Simulation summary

r2SCAN with HSE06 band edges predicts that Mg replacing Y in CaY2ZrO6 (R3, rhombohedral) (Wyck. 3a, frac. coords. 0 0 0.22) has a zero-phonon line for electron capture in charge state 0 of 4.80 eV, a dFC (electron capture, initial charge state 0) of 1.31 eV, an avg. phonon energy (e⁻ capture at q = 0) of 50 meV, a lower limit of the Huang-Rhys parameter for electron capture at q = 0 of 26.4, a configuration-coordinate crossing-point barrier for electron capture by the 0 charge state of 2.34 eV and a PL band maximum ħω_max for radiative capture of a CBM electron in charge state 0 of 3.50 eV.